Computed values

r2SCAN+rVV10 gives a top Ga atom (originally bonded to 3 O) carrying 2 OiPr (the surface has 2 H on its O atoms) on clean β-Ga2O3(010) (1.37 nm^2 surface supercell) (remark: a state may be metastable; the surface is metastable, as it has a lower form) a Ga Bader charge of 1.96 e, an overall QTAIM (Bader) charge of the ligands of -1.26 e, an outward shift of the Ga atom of 0.31 Å, a shortest surface bond of the Ga atom of 1.82 Å and a remaining back-bond count of the Ga atom to the surface of 2.